Computed values

Within r2SCAN meta-GGA, Pd3CuAu4 [C2/m] is found to have an average QTAIM charge of Pd of 0.04 e, an average QTAIM charge of Cu of 0.41 e and an average QTAIM charge of Au of -0.13 e.

Y3MgZn2 [P4/mmm] was studied in r2SCAN meta-GGA, where its average QTAIM charge of Y equals 1.33 e, its average QTAIM charge of Mg equals -0.65 e and its average QTAIM charge of Zn equals -1.67 e.

Within r2SCAN meta-GGA, Bi6GaO12 [R-3] is found to have an average QTAIM charge of Bi of 2.06 e, an average QTAIM charge of Ga of 2.01 e and an average QTAIM charge of O of -1.20 e.

Within r2SCAN meta-GGA, RhPtGaAl [P4mm] is found to have an average QTAIM charge of Rh of -1.25 e, an average QTAIM charge of Pt of -1.57 e, an average QTAIM charge of Ga of 0.71 e and an average QTAIM charge of Al of 2.12 e.

Within r2SCAN+U, BaMg4Mn6O15 [Im-3m] is found to have an average QTAIM charge of Ba of 1.69 e, an average QTAIM charge of Mg of 1.75 e, an average QTAIM charge of Mn of 1.85 e and an average QTAIM charge of O of -1.32 e.

HfS2 [P63/mmc] was studied in r2SCAN+rVV10, where its average QTAIM charge of Hf equals 2.24 e and its average QTAIM charge of S equals -1.12 e.

Within r2SCAN meta-GGA, Hf4InC2Se [P-6m2] is found to have an average QTAIM charge of Hf of 1.71 e, an average QTAIM charge of In of -0.94 e, an average QTAIM charge of C of -2.30 e and an average QTAIM charge of Se of -1.31 e.

TaPt3Cu [C2/c] was studied in r2SCAN meta-GGA, where its average QTAIM charge of Ta equals 1.76 e, its average QTAIM charge of Pt equals -0.66 e and its average QTAIM charge of Cu equals 0.23 e.